According to TASK, interstitial Zn near a-SiO₂ on a-InGaZnO₄, model 2 (3.9 Å into the amorphous SiO2 from interface 2, bonded to 3 O at charge +2, unbonded at charge 0) (remark: one site in one model; one charge is only metastable; the same calculation in HSE06 missed its lab check) has a transition level above valence band of amorphous InGaZnO4 (+1/0) of 3.18 eV.